near-interface N dangling bond back-bonded to two Si for Si3N4 on polar Al0.25Ga0.75N faces, 2.4 Å into the amorphous Si3N4 from interface 2, the N face, (000-1), of Al0.25Ga0.75N against Si3N4, total charge 0, reaction: N-H + H′2 → N-H′ + HH′ by RPBE (remark: one path at one site in one model; an end point may not be fully relaxed; more than one step, with one saddle converged; not checked against measurements) -> transition-state energy E_TS referenced to the isolated neutral passivated dangling bond and H2(g) 1.93 eV